Simulation summary

With r2SCAN + a Boltzmann size-effect model, we obtain for L12 MgAg3 (Pm-3m) ((111) single crystal, transport along [10-1], fully diffuse surface scattering (p = 0)) (remark: not checked against measurements; its bulk resistivity comes from a calculation that missed its lab check) an electrical resistivity as a 5 nm thin film at 295 K of 10.5 μΩ-cm, an electrical resistivity as a 10 nm thin film at 295 K of 6.94 μΩ-cm and an electrical resistivity as a 20 nm thin film at 295 K of 5.01 μΩ-cm.
With r2SCAN + a Boltzmann size-effect model, we obtain for L12 Zr3Al ((111) single crystal, transport along [10-1], fully diffuse surface scattering (p = 0)) (remark: not checked against measurements; its bulk resistivity comes from a calculation that missed its lab check) an electrical resistivity as a 5 nm thin film at 295 K of 47.8 μΩ-cm, an electrical resistivity as a 10 nm thin film at 295 K of 41.8 μΩ-cm and an electrical resistivity as a 20 nm thin film at 295 K of 38.7 μΩ-cm.
With r2SCAN + a Boltzmann size-effect model, we obtain for Ni2B (I4/mcm) ((110) top surface, current along [1-11], single crystal with fully diffuse surfaces) (remark: not checked against measurements; its bulk resistivity comes from a calculation that missed its lab check) an electrical resistivity as a 5 nm thin film at 295 K of 18.4 μΩ-cm, an electrical resistivity as a 10 nm thin film at 295 K of 13.7 μΩ-cm and an electrical resistivity as a 20 nm thin film at 295 K of 11.1 μΩ-cm.
Calculations on CrB-type NiB (Fuchs–Sondheimer p = 0, no grain-boundary scattering, averaged over orientations) with PBEsol + a Boltzmann size-effect model (remark: not checked against measurements; its bulk resistivity comes from a calculation that missed its lab check) yield an electrical resistivity as a 5 nm thin film at 295 K of 21.0 μΩ-cm, an electrical resistivity as a 10 nm thin film at 295 K of 15.7 μΩ-cm, an electrical resistivity as a 20 nm thin film at 295 K of 12.8 μΩ-cm and an electrical resistivity as a 50 nm thin film at 295 K of 11.1 μΩ-cm.
Calculations on orthorhombic Cu3Ge ((100)-oriented top face, current lying in the (100) plane and normal to [001], single-crystalline, specularity p = 0, a axis shorter than b) with r2SCAN + a Boltzmann size-effect model (remark: not checked against measurements; its bulk resistivity comes from a calculation that missed its lab check) yield an electrical resistivity as a 5 nm thin film at 295 K of 15.0 μΩ-cm, an electrical resistivity as a 10 nm thin film at 295 K of 11.6 μΩ-cm and an electrical resistivity as a 20 nm thin film at 295 K of 9.61 μΩ-cm.
With r2SCAN + a Boltzmann size-effect model, we obtain for LiPt (P-6m2) ((11-20) top surface, current in that plane and perpendicular to [0001], single crystal with fully diffuse surfaces) (remark: not checked against measurements; its bulk resistivity comes from a calculation that missed its lab check) an electrical resistivity as a 5 nm thin film at 295 K of 12.8 μΩ-cm, an electrical resistivity as a 10 nm thin film at 295 K of 8.05 μΩ-cm and an electrical resistivity as a 20 nm thin film at 295 K of 5.56 μΩ-cm.
Calculations on LuNi2Ge2 (I4/mmm) (single-crystalline, (100) top surface, in-plane current with I ⟂ [010], specularity parameter p = 0 at all surfaces) with r2SCAN + a Boltzmann size-effect model (remark: not checked against measurements; its bulk resistivity comes from a calculation that missed its lab check) yield an electrical resistivity as a 5 nm thin film at 295 K of 21.9 μΩ-cm, an electrical resistivity as a 10 nm thin film at 295 K of 18.8 μΩ-cm and an electrical resistivity as a 20 nm thin film at 295 K of 17.2 μΩ-cm.
Calculations on CrB-type VB (Cmcm) ((110) top surface, current along [001], single crystal with fully diffuse surfaces) with r2SCAN + a Boltzmann size-effect model (remark: not checked against measurements; its bulk resistivity comes from a calculation that missed its lab check) yield an electrical resistivity as a 5 nm thin film at 295 K of 19.4 μΩ-cm, an electrical resistivity as a 10 nm thin film at 295 K of 14.4 μΩ-cm and an electrical resistivity as a 20 nm thin film at 295 K of 11.6 μΩ-cm.
Calculations on Heusler Pd2ScAl (Fuchs–Sondheimer p = 0, no grain-boundary scattering, averaged over orientations) with r2SCAN + SOC + a Boltzmann size-effect model (remark: not checked against measurements; its bulk resistivity comes from a calculation that missed its lab check; the lattice has imaginary phonons at 295 K in one or more functionals) yield an electrical resistivity as a 5 nm thin film at 295 K of 32.9 μΩ-cm, an electrical resistivity as a 10 nm thin film at 295 K of 27.0 μΩ-cm, an electrical resistivity as a 20 nm thin film at 295 K of 24.2 μΩ-cm and an electrical resistivity as a 50 nm thin film at 295 K of 22.6 μΩ-cm.
Calculations on half-Heusler MgNiBi (F-43m) (single-crystalline, (110) top surface, in-plane current with I ⟂ [1-10], specularity parameter p = 0 at all surfaces) with r2SCAN + a Boltzmann size-effect model (remark: not checked against measurements; its bulk resistivity comes from a calculation that missed its lab check) yield an electrical resistivity as a 5 nm thin film at 295 K of 18.8 μΩ-cm, an electrical resistivity as a 10 nm thin film at 295 K of 14.7 μΩ-cm and an electrical resistivity as a 20 nm thin film at 295 K of 12.4 μΩ-cm.
With r2SCAN + a Boltzmann size-effect model, we obtain for LaPt (Cmcm) ((100) single crystal, transport along [001], fully diffuse surface scattering (p = 0)) (remark: not checked against measurements; its bulk resistivity comes from a calculation that missed its lab check) an electrical resistivity as a 5 nm thin film at 295 K of 19.7 μΩ-cm, an electrical resistivity as a 10 nm thin film at 295 K of 17.0 μΩ-cm and an electrical resistivity as a 20 nm thin film at 295 K of 15.6 μΩ-cm.
Calculations on Heusler ScCu2In (single-crystalline, (111) top surface, in-plane current with I ⟂ [10-1], specularity parameter p = 0 at all surfaces) with r2SCAN + a Boltzmann size-effect model (remark: not checked against measurements; its bulk resistivity comes from a calculation that missed its lab check) yield an electrical resistivity as a 5 nm thin film at 295 K of 31.4 μΩ-cm, an electrical resistivity as a 10 nm thin film at 295 K of 22.6 μΩ-cm and an electrical resistivity as a 20 nm thin film at 295 K of 18.0 μΩ-cm.
With r2SCAN + a Boltzmann size-effect model, we obtain for In (I4/mmm) ((110) top surface, current in that plane and perpendicular to [1-11], single crystal with fully diffuse surfaces) an electrical resistivity as a 5 nm thin film at 295 K of 18.4 μΩ-cm, an electrical resistivity as a 10 nm thin film at 295 K of 14.1 μΩ-cm and an electrical resistivity as a 20 nm thin film at 295 K of 11.9 μΩ-cm.
With r2SCAN + a Boltzmann size-effect model, we obtain for Ta2Si (I4/mcm) (averaged over orientations, single crystal with fully diffuse surfaces) (remark: not checked against measurements; its bulk resistivity comes from a calculation that missed its lab check) an electrical resistivity as a 5 nm thin film at 295 K of 54.9 μΩ-cm, an electrical resistivity as a 10 nm thin film at 295 K of 46.1 μΩ-cm, an electrical resistivity as a 20 nm thin film at 295 K of 41.7 μΩ-cm and an electrical resistivity as a 50 nm thin film at 295 K of 39.3 μΩ-cm.
Calculations on Mg2Ni3P (R-3m) ((0001) single crystal, transport along [11-20], fully diffuse surface scattering (p = 0)) with r2SCAN + a Boltzmann size-effect model (remark: not checked against measurements; its bulk resistivity comes from a calculation that missed its lab check) yield an electrical resistivity as a 5 nm thin film at 295 K of 45.1 μΩ-cm, an electrical resistivity as a 10 nm thin film at 295 K of 35.2 μΩ-cm and an electrical resistivity as a 20 nm thin film at 295 K of 30.0 μΩ-cm.
Calculations on LiAg2Al (Fm-3m) ((111) single crystal, transport along [10-1], fully diffuse surface scattering (p = 0)) with r2SCAN + a Boltzmann size-effect model (remark: not checked against measurements; its bulk resistivity comes from a calculation that missed its lab check) yield an electrical resistivity as a 5 nm thin film at 295 K of 13.4 μΩ-cm, an electrical resistivity as a 10 nm thin film at 295 K of 9.26 μΩ-cm and an electrical resistivity as a 20 nm thin film at 295 K of 6.95 μΩ-cm.
Calculations on FeB-type TiB (Fuchs–Sondheimer p = 0, no grain-boundary scattering, averaged over orientations) with RPBE + a Boltzmann size-effect model (remark: not checked against measurements; its bulk resistivity comes from a calculation that missed its lab check) yield an electrical resistivity as a 5 nm thin film at 295 K of 33.6 μΩ-cm, an electrical resistivity as a 10 nm thin film at 295 K of 26.8 μΩ-cm, an electrical resistivity as a 20 nm thin film at 295 K of 23.3 μΩ-cm and an electrical resistivity as a 50 nm thin film at 295 K of 21.3 μΩ-cm.
Calculations on C15 CuBe2 (Fuchs–Sondheimer p = 0, no grain-boundary scattering, averaged over orientations) with RPBE + a Boltzmann size-effect model (remark: not checked against measurements; its bulk resistivity comes from a calculation that missed its lab check) yield an electrical resistivity as a 5 nm thin film at 295 K of 16.8 μΩ-cm, an electrical resistivity as a 10 nm thin film at 295 K of 11.6 μΩ-cm, an electrical resistivity as a 20 nm thin film at 295 K of 8.65 μΩ-cm and an electrical resistivity as a 50 nm thin film at 295 K of 6.69 μΩ-cm.
With RPBE + a Boltzmann size-effect model, we obtain for CaCu5 (P6/mmm) (Fuchs–Sondheimer p = 0, no grain-boundary scattering, averaged over orientations) (remark: not checked against measurements; its bulk resistivity comes from a calculation that missed its lab check) an electrical resistivity as a 5 nm thin film at 295 K of 16.9 μΩ-cm, an electrical resistivity as a 10 nm thin film at 295 K of 11.9 μΩ-cm, an electrical resistivity as a 20 nm thin film at 295 K of 9.14 μΩ-cm and an electrical resistivity as a 50 nm thin film at 295 K of 7.38 μΩ-cm.
With r2SCAN + a Boltzmann size-effect model, we obtain for B20 CoSi (P213) ((111) top surface, current along [10-1], single crystal with fully diffuse surfaces) (remark: not checked against measurements; its bulk resistivity comes from a calculation that missed its lab check; leaves out conduction by topological surface states) an electrical resistivity as a 5 nm thin film at 295 K of 213 μΩ-cm, an electrical resistivity as a 10 nm thin film at 295 K of 151 μΩ-cm and an electrical resistivity as a 20 nm thin film at 295 K of 114 μΩ-cm.
With r2SCAN + a Boltzmann size-effect model, we obtain for AuCu3-type LuGa3 ((110) single crystal, transport along [001], fully diffuse surface scattering (p = 0)) (remark: not checked against measurements; its bulk resistivity comes from a calculation that missed its lab check) an electrical resistivity as a 5 nm thin film at 295 K of 22.5 μΩ-cm, an electrical resistivity as a 10 nm thin film at 295 K of 17.5 μΩ-cm and an electrical resistivity as a 20 nm thin film at 295 K of 14.9 μΩ-cm.
With r2SCAN + a Boltzmann size-effect model, we obtain for TiPt8 (I4/mmm) (Fuchs–Sondheimer p = 0, no grain-boundary scattering, averaged over orientations) (remark: not checked against measurements; its bulk resistivity comes from a calculation that missed its lab check) an electrical resistivity as a 5 nm thin film at 295 K of 20.5 μΩ-cm, an electrical resistivity as a 10 nm thin film at 295 K of 16.5 μΩ-cm, an electrical resistivity as a 20 nm thin film at 295 K of 14.3 μΩ-cm and an electrical resistivity as a 50 nm thin film at 295 K of 13.0 μΩ-cm.
With PBEsol + a Boltzmann size-effect model, we obtain for B19 MoRh (Pmma) ((011) single crystal, transport along [100], fully diffuse surface scattering (p = 0)) (remark: not checked against measurements; its bulk resistivity comes from a calculation that missed its lab check; the lattice has imaginary phonons at 295 K in one or more functionals) an electrical resistivity as a 5 nm thin film at 295 K of 16.7 μΩ-cm, an electrical resistivity as a 10 nm thin film at 295 K of 14.1 μΩ-cm and an electrical resistivity as a 20 nm thin film at 295 K of 12.7 μΩ-cm.
Calculations on PdBi (P63/mmc) (Fuchs–Sondheimer p = 0, no grain-boundary scattering, averaged over orientations) with RPBE + a Boltzmann size-effect model (remark: not checked against measurements; its bulk resistivity comes from a calculation that missed its lab check) yield an electrical resistivity as a 5 nm thin film at 295 K of 24.0 μΩ-cm, an electrical resistivity as a 10 nm thin film at 295 K of 18.7 μΩ-cm, an electrical resistivity as a 20 nm thin film at 295 K of 16.0 μΩ-cm and an electrical resistivity as a 50 nm thin film at 295 K of 14.4 μΩ-cm.